| crystal | case | theory | remark | result |
|---|---|---|---|---|
| amorphous In-Ga-Zn oxide (In:Ga:Zn = 2:2:1) | O atom (bonded to 2 Ga and 1 Zn; 3.68 Å from the defect) at interstitial H (charge -1; as H on metal; nearest metals Ga at 1.6 Å, In at 2.5 Å, Zn at 3.3 Å, Zn at 3.3 Å and In at 3.3 Å) | r²SCAN | such values missed their lab check; a learned potential made the glass; usually not the lowest form at this charge | quadrupole coupling C_Q of ¹⁷O 5.19 MHz; field-gradient asymmetry η 0.66 |
| Cu (111), bare | (cyclopentadienyl)tris(dimethylamido)hafnium adsorbed on a full inhibitor layer of butylamine (bound by BuNH2 → C4H10N* + ½ H2; 6.1 per nm²), less one molecule per cell,, 1.48 nm² cell, gas at 10 Pa | transition-state theory on optB88-vdW//r2SCAN+rVV10 | not checked against measurements; with estimated vibrations | log10 of the equilibrium fractional coverage by the intact molecule, ignoring reactions (250 °C) -8.6 |
| CH2OH* ⟶ HCHO* + H* dissociation on the mixed Ru/Si-terminated (110) facet of RuSi (CsCl type) | - | rev-vdW-DF2 | not checked against measurements | reaction energy (each species adsorbed separately) -0.18 eV |
| NiSi(010) (bare, space group Pnma, shortest axis b) | HfCl4 adsorbed on a full inhibitor layer of butanethiol (bound by BuSH → C4H9S* + H*; 4.4 per nm²), less one molecule per cell,, 1.13 nm² cell | r2SCAN+rVV10 | not checked against measurements; includes a rearrangement of the surface; the reference layer relaxed to a lower form; the slab has a lower form | molecular adsorption energy (negative if bound) -1.40 eV |
| a-SiO2 with an OH site density of 4.1 sites/nm² | tetrakis(dimethylamido)hafnium adsorbed on a full inhibitor layer of butyl(dimethylamino)dimethylsilane (bound by SiMe2(nBu)(NMe2) + H* → SiC6H15* + C2H7N; 2.1 per nm²), 1.45 nm² cell, gas at 10 Pa | transition-state theory on rev-vdW-DF2//r2SCAN+rVV10 | not checked against measurements; one patch of a glass that a learned potential made; the slab has a lower form; with estimated vibrations | log10 of the equilibrium fractional coverage by the intact molecule, ignoring reactions (250 °C) -8.4 |
| amorphous phase of In-Ga-Zn-O with 2:1:1 cation stoichiometry | O atom (bonded to 2 In and 1 Zn at 2.01 to 2.14 Å), defect-free, quenched sample 6 | r²SCAN | such values missed their lab check; a learned potential made the glass | quadrupole coupling C_Q of ¹⁷O -3.56 MHz; field-gradient asymmetry η 0.74 |
| freestanding (011)-oriented monoclinic HfO2 (P21/c) thin film with a thickness of 8 cation layers | at -3% biaxial strain, bare | one-shot HSE06 on r2SCAN+rVV10 orbitals and geometries | not checked against measurements; the k-mesh can miss a band edge | ionisation energy (mean of both faces) 8.10 eV; electron affinity (mean of both faces) 2.22 eV; theoretical band gap (counting any surface states) 5.87 eV |
| isolated neutral Ni–Au atom pair | lowest electronic state found, relative to the separate atoms | scalar-relativistic r2SCAN | not checked against measurements | interaction energy (0.35 Å apart) 7800.0 eV; interaction energy (0.4 Å apart) 5296.3 eV; interaction energy (0.45 Å apart) 3725.7 eV; interaction energy (0.5 Å apart) 2684.0 eV; interaction energy (0.6 Å apart) 1421.7 eV; interaction energy (0.7 Å apart) 775.7 eV |